Calculated properties

[LAK on r2SCAN geometries] amorphous InGaZnO4 of low density (5.24 g/cm³), O atom (bonded to 1 In and 3 Zn at 1.89 to 2.40 Å), defect-free, quenched sample 3 (remark: such values missed their lab check; a learned potential made the glass): oxygen-17 quadrupolar coupling C_Q = 2.64 MHz